DFT results

- Nb<sub>2</sub>O<sub>5</sub> (Pmmn), (010)-oriented surface, 19.3 Å thick layer: PBE ionization potential (IP) 5.75 eV [measured: Nb2O5 (phase not stated): ionisation energy 7.79 eV]
- Ge2NCl (Pmn21), sheet, 2 layers: PBE ionization potential (IP) 5.28 eV
- zinc blende AlN, (110)-oriented surface, 10.8 Å thick layer: PBE ionization potential (IP) 5.51 eV [measured: AlN (P63mc): ionisation energy 9.5 eV (air-exposed epitaxial film, unchanged after sputter and anneal, synchrotron ARUPS)]
- AlAs<sub>3</sub>Ga<sub>2</sub> (Imm2), (010)-oriented surface, 18.3 Å thick layer: optB88-vdW ionization potential (IP) 5.19 eV
- HfS<sub>4</sub>Sn (Imma), (110)-oriented surface, 5.1 Å thick layer: rev-vdW-DF2 ionization potential (IP) 6.11 eV
- HgSnCO (R3m), (11-20) surface, 14.5 Å film: r²SCANh ionization potential (IP) 5.74 eV
- GaIn<sub>2</sub>Sb<sub>3</sub> (P3m1), (11-20)-oriented surface, 4.5 Å thick layer: r2SCAN ionization potential (IP) 5.01 eV
- O<sub>2</sub>Ti (Pnma), (010)-oriented surface, 5.7 Å thick layer: PBE ionization potential (IP) 7.81 eV [measured: O2Ti (phase not stated): ionisation energy 7.3 eV]
- AlAs, (110)-oriented surface, 16.2 Å thick layer: PBE+D3(BJ) ionization potential (IP) 5.32 eV [measured: AlAs (F-43m): ionisation energy 6 eV]
- O<sub>5</sub>Ta<sub>2</sub> (Pmmn), (010)-oriented surface, 6.5 Å thick layer: PBE ionization potential (IP) 5.32 eV
- CsI (Fm-3m), (110)-oriented surface, 10.8 Å thick layer: HSE06@PBE ionization potential (IP) 5.85 eV [measured: CsI (Pm-3m): ionisation energy 6.4 eV (photoemission threshold)]
- ordered In<sub>0.5</sub>Al<sub>0.5</sub>N (P3m1), (11-20)-oriented surface, 8.3 Å thick layer: HSE06 ionization potential (IP) 5.98 eV
- monoclinic NaOH (P21/m), (010) surface, 5.1 Å film: HSE06@PBE ionization potential (IP) 5.64 eV
- AsGa (R-3m), (0001)-oriented surface, 6.7 Å thick layer: PBE0@PBE ionization potential (IP) 5.29 eV [measured: AsGa (F-43m): ionisation energy 5.5 eV (sum of gap and electron affinity)]
- AgBiOCl2 (Cmcm), sheet, 1 layer: rev-vdW-DF2 ionization potential (IP) 4.96 eV
- AgCl (P6<sub>3</sub>mc), (10-10)-oriented surface, 14.6 Å thick layer: HSE06@PBE ionization potential (IP) 7.48 eV [measured: AgCl (Fm-3m): ionisation energy 7.55 eV (UPS)]